Computed values

Within HSE06, interstitial O in amorphous Ga-Zn oxide (Ga:Zn = 1:1) (at a site where it rests at charge 0 as a peroxide ion, with O bonded to Zn at 1.99 Å, Ga at 2.01 Å, and O bonded to Ga at 1.89 Å) (remark: a learned potential made the glass; not checked against measurements, and a related check on crystals missed; a single hole may be bound too weakly; one site in one model; includes a lasting rearrangement of the glass) is found to have an effective correlation energy U of -0.51 eV.
Within r²SCAN, near-interfacial oxygen vacancy in the Al$_{2}$O$_{3}$/GaN(0001) system (interface 2, GaN (000$\bar{1}$) (N face)/amorphous Al$_{2}$O$_{3}$, d = 1.1 Å into the Al$_{2}$O$_{3}$, site bonded to 3 Al atoms) (remark: one site in one model; the defect moves or rebonds away from this site; the same calculation in HSE06 missed its lab check) is found to have an effective U for charge state 0 of 2.31 eV.
Within HISS, interstitial O$_{2}$ in a-InGaZnO with In:Ga:Zn = 1:1:2 (at the edge of a void, where it stays an S = 1 O$_{2}$ molecule at net charge 0, neither O attached to a metal atom) (remark: a learned potential made the glass; not checked against measurements, and a related check on crystals missed; one site in one model) is found to have an effective correlation energy U of -0.12 eV.
a single N-for-O substitution in an amorphous oxide with cation composition In:Ga:Zn = 2:1:2 (host O site with Zn/Ga/In/In neighbours originally at 1.88/2.07/2.16/2.34 Å) was studied in HSE06 (relaxed in HSE06) (remark: a learned potential made the glass; not checked against measurements, and a related check on crystals missed; one site in one model), where its effective correlation energy U equals -0.15 eV.
Within HSE06, substitutional C on the Si site near the SiO$_{2}$/4H-SiC(1$\bar{1}$00) interface (1.1 Å into the 4H-SiC from interface 1, at a site bonded to 3 C + 1 O) (remark: one site in one model; this method missed its lab check) is found to have an effective U for charge state 0 of 3.85 eV and an effective U for charge state -1 of -0.32 eV.
amorphous indium zinc oxide (5:1 In:Zn) with one O replaced by N (at an O site with original bond lengths of 1.86 and 1.98 Å (Zn–O) and 2.04 Å (In–O)) was studied in DD-PBE0 (remark: a learned potential made the glass; not checked against measurements, and a related check on crystals missed; a single hole may be bound too weakly; one site in one model), where its effective correlation energy U equals 0.78 eV.
Within HSE06, an O vacancy near the interface between monoclinic HfO$_{2}$(001) and amorphous SiO$_{2}$, HfO$_{2}$ on top (distance from interface 2 into m-HfO$_{2}$: 3.5 Å, site bonded to 3 hafnium atoms) (remark: one site in one model; a nearby site is lower; a lower state of another sort isn't counted; this method missed its lab check) is found to have an effective U for charge state 0 of 1.32 eV.
an O vacancy near the interface of amorphous La2O3 on amorphous HfO2 (3.5 Å into the amorphous La2O3 from interface 2, at a site bonded to 4 La) was studied in HSE06 (remark: one site in one model; a lower electronic state wasn't relaxed; a nearby site is lower; a lower state of another sort isn't counted; includes a wider rearrangement of the stack; not converged with the cell's size; a lower structure may be missing; this method missed its lab check), where its effective U for charge state +1 equals 0.05 eV.
Within HISS, O-vacancy defect near the interface between Al$_{2}$O$_{3}$ and Si(001) (in amorphous Al$_{2}$O$_{3}$, 6.7 Å from interface 1 (Al$_{2}$O$_{3}$ on the top Si(001) surface), site bonded to 3 Al) (remark: one site in one model; includes a wider rearrangement of the stack; not converged with the cell's size; a lower structure may be missing; the same calculation in HSE06 missed its lab check) is found to have an effective U for charge state +1 of -0.01 eV.
an O vacancy near the interface of orthorhombic Hf$_{0.5}$Zr$_{0.5}$O$_{2}$(100) on amorphous SiO$_{2}$ (a-SiO$_{2}$ side, 5.7 Å from interface 1, site with 2 Si nearest neighbors) was studied in r²SCAN (remark: one site in one model; includes a wider rearrangement of the stack; not converged with the cell's size; the same calculation in HSE06 missed its lab check), where its effective U for charge state +1 equals -0.14 eV.
Within r²SCAN, interstitial H near the interface of amorphous HfO2 on amorphous In2O3 (6.8 Å into the amorphous In2O3 from interface 2, bonded to 1 O at charge +1, bonded to 2 In at charge -1) (remark: one site in one model; not converged with the cell's size; its depth differs with its charge; the same calculation in HSE06 missed its lab check) is found to have an effective U for charge state 0 of -4.04 eV.
a single N-for-O substitution in an amorphous oxide with cation composition In:Ga:Zn = 4:2:3 (on O site, pre-defect bond distances 2.08 Å to Zn and 2.11/2.18/2.21 Å to In) was studied in HSE06 (relaxed in HSE06) (remark: a learned potential made the glass; not checked against measurements, and a related check on crystals missed; one site in one model), where its effective correlation energy U equals 0.15 eV.